Within HSE06+BSE, Lu2TaNbO8 (I-4) (remark: doubtful) is found to have an exciton binding energy (lowest direct state) of 0.920 eV, an optical gap (lowest bright exciton) of 5.220 eV and a refractive index at 589 nm including excitonic effects of 2.215.

Within WC, AuAgY2Te (P-6m2, no. 187) is found to have an average DOS within approximately ±0.2 eV of the Fermi level of 0.997 states/eV per atom.

ordered Mg0.5Zn0.5Te (P-4m2, no. 115) (4/4 SL) was studied in DFT (r2SCAN), where its volume per atom equals 31.1 Å3/atom.

Cu3Ti-type SnCu3 ((001) biaxial strain, ε_∥ = +1.6%, ε_⊥ = 0) was studied in r2SCAN+SOC, where its average DOS within approximately ±0.2 eV of the Fermi level equals 0.261 states/eV per atom, its energy difference ΔE with respect to the unstrained lattice equals 6.059 meV/atom and its avg. in-plane stress (+ = tension) equals 4.166 GPa.

FeSi2 (P4/mmm, no. 123) (-1% strain applied along the [001] axis) was studied in rVV10, where its average DOS within approximately ±0.2 eV of the Fermi level equals 0.432 states/eV per atom, its mean Fermi velocity ⟨v_F⟩ equals 2.196 10⁵ m/s, its energy difference ΔE with respect to the unstrained lattice equals 1.529 meV/atom and its axial stress under uniaxial loading (tensile positive) equals -3.927 GPa.

MgCd4Hg3S8 (P3m1) was studied in DFT (LDA), where its calculated min. direct gap equals 0.233 eV.

Within DFT (PBEsol), SrYAgTe3 (Cmcm) is found to have a volume per atom of 29.5 Å3/atom.

Within DFT (r2SCAN), InPt5 (P-62m, no. 189) (-1.6% biaxial strain parallel to (0001)) is found to have a cell parameter a of 4.799 Å, a unit-cell parameter c of 4.746 Å, a ρ of 19.12 g cm⁻³, an average distance from each atom to its closest neighbor of 2.751 Å, a shortest Pt–X distance (X in the first shell) of 2.730 Å and a largest Pt–ligand distance in the first coordination shell of 2.889 Å.

Within M05, Mo3WS6Te2 (P3m1, no. 156) is found to have a calculated VBM–CBM gap of 1.68 eV.

Within DFT (r2SCAN), Hf2ZrZn3Al6 (C2/m) is found to have a ρ of 6.776 g cm⁻³, an average distance from each atom to its closest neighbor of 2.841 Å, a cell parameter a of 9.849 Å, a b-axis lattice constant of 5.737 Å, a unit-cell parameter c of 6.993 Å and a cell angle beta (conventional cell) of 90.69 deg.

Au8TiZrSc2 (I4/mmm, no. 139) was studied in DFT (PBEsol), where its single-crystal elastic constant C13 equals 113.5 GPa, its single-crystal elastic constant C33 equals 279.0 GPa, its single-crystal elastic constant C44 equals 65.13 GPa, its largest atomic spin magnetic moment equals 0.358 μ_B, its Poisson's ratio (Voigt–Reuss–Hill average) equals 0.353 and its longitudinal wave velocity of the polycrystalline aggregate equals 3.965 km s⁻¹.

AgLuSSe (R-3m, no. 166) was studied in DFT (PBEsol), where its lowest optical phonon frequency at Γ (imaginary shown as negative) equals 50.47 cm-1.

La6N2O2SeS3 (Cm) was studied in SevenNet-0 (machine-learned potential), where its incompressibility equals 61 GPa.

Hf3TiCN2 (I4mm) was studied in DFT (r2SCAN), where its ρ equals 11.39 g cm⁻³, its average distance from each atom to its closest neighbor equals 2.189 Å, its cell parameter a equals 4.471 Å, its unit-cell parameter c equals 9.094 Å and its ⟨d_NN⟩ (Ti site, 5-fold coordination) equals 2.212 Å.

Within DFT (LDA), LaCoH6 (R-3m) (-1% biaxial strain in the (0001) plane) is found to have a volume per atom of 7.7 Å3/atom.

Within PET-OMat-S+D3(BJ) (machine-learned potential), Al3As2Bi (P3m1, no. 156) is found to have an E_f of -0.15 eV/atom.

Ti3S3Se2Te (R3) (at 1.5 GPa) was studied in rVV10, where its average DOS within approximately ±0.2 eV of the Fermi level equals 0.349 states/eV per atom.

Within DFT (LDA), Bi3In2SbTe2 (P1, no. 1) (remark: doubtful: it includes the strain energy of another functional's geometry) is found to have a ΔH_mix relative to InSb2Te (P-1) and InBi2Te (P-1) of -4.183 meV/atom.

Ga3CuP2Te2 (P-4m2, no. 115) was studied in DFT (r2SCAN) (remark: without LO-TO splitting), where its maximum zone-center phonon frequency (no LO-TO splitting) equals 348 cm-1.

Ag2PdY3 (P4/mmm, no. 123) (constrained to the Sc3PdAg2 lattice) was studied in DFT (r2SCAN), where its average distance from each atom to its closest neighbor equals 2.910 Å and its average Y-site bond length (first coordination sphere) equals 3.069 Å.

InSc2N3 (Immm, no. 71) (-1.6% biaxial strain parallel to (010)) was studied in DFT (r2SCAN), where its lowest optical phonon frequency at Γ (imaginary shown as negative) equals 154.9 cm-1, its directionally averaged lattice thermal conductivity κ_L at 300 K equals 18.34 W/mK and its Tr(κ_L)/3 at 300 K with zero isotopic mass variance equals 18.36 W/mK.

Ge3Se4O2 (P1, no. 1) ((010) biaxial strain, ε_∥ = +2.4%, ε_⊥ = 0) was studied in DFT (PBEsol), where its energy difference ΔE with respect to the unstrained lattice equals 6.332 meV/atom and its avg. in-plane stress (+ = tension) equals 1.765 GPa.

Within LAK, B7P2As3Sb2 (R3m, no. 160) is found to have a hole effective mass m_h* harmonically averaged over directions of 0.300 mₑ.

Within DFT (r2SCAN), MgGeN2 (P3m1, no. 156) is found to have a cell parameter a of 3.209 Å, a unit-cell parameter c of 5.352 Å, a ρ of 4.348 g cm⁻³, an average distance from each atom to its closest neighbor of 1.873 Å, a shortest N–X distance (X in the first shell) of 1.757 Å and a largest N–ligand distance in the first coordination shell of 2.147 Å. Measurements on MgGeN2 (Pna21) find a density of 4.41 g/cm³ (X-ray density, X-ray powder diffraction).

Within vdW-DF-cx, PbSnBa2O6 (C2/m, no. 12) is found to have an E_f of -2.19 eV/atom.

Within PET-OMat-S (machine-learned potential), MgZn2Be3As3H3 (R3) is found to have an E_f of 0.03 eV/atom.

Ag6Mg4SrBa (P6/mmm, no. 191) (+3% biaxial strain parallel to (10-10)) was studied in DFT (r2SCAN), where its average DOS within approximately ±0.4 eV of the Fermi level equals 0.446 states/eV per atom and its avg. in-plane stress (+ = tension) equals 2.550 GPa.

Within RS-DDH, CsCu3Se2 (P-3m1) is found to have a calculated min. direct gap of 2.934 eV.

Y2SiTe (P4/mmm, no. 123) was studied in PET-OMAD-S (machine-learned potential), where its incompressibility equals 65 GPa.

InNbTaC (P-6m2, no. 187) was studied in DFT (PBEsol), where its single-crystal elastic constant C33 equals 299.0 GPa, its single-crystal elastic constant C44 equals 116.5 GPa, its Poisson's ratio (Voigt–Reuss–Hill average) equals 0.246, its longitudinal wave velocity of the polycrystalline aggregate equals 5.492 km s⁻¹, its S-wave velocity of the polycrystalline material equals 3.185 km s⁻¹ and its Debye temperature from elastic constants equals 423.1 K.

Within DFT (PBEsol), ordered Ge0.5Si0.5O2 (Cmmm, no. 65) is found to have a volume per atom of 8.6 Å3/atom.

Within MS1, Ba4SbTe2Cl (I4/mmm, no. 139) is found to have an E_f of -1.85 eV/atom.